Calculated properties

At the PBEsol on HSE06 geometries level, Li on Al's site next to interstitial H in wurtzite AlN (P63mc) (charge +1, spin 1, about Cs symmetry, nucleus: Al with 4 N at 1.86 to 1.94 Å and 1 Li at 2.54 Å, 1.94 Å from the atom with the most spin, mean of 2 alike) (remark: the ground state is unsure) shows a ²⁷Al C_Q of 7.26 MHz and a site spin magnetisation (Voronoi-cell integration) of 0.003 electrons. According to r²SCAN on HSE06 geometries, Mg on Al's site next to Zr on Al's site in α-Al2O3 (R-3c) (charge +1, spin 1/2, about C1 symmetry, nucleus: Al with 6 O at 1.85 to 1.95 Å, 3.28 Å from the atom with the most spin) (remark: the sign means little, as η is near 1) has a ²⁷Al C_Q of 1.84 MHz.